triclinic Cs3H4MgO4P3 (space group P-1) | r²SCAN | theoretical direct band gap 2.55 eV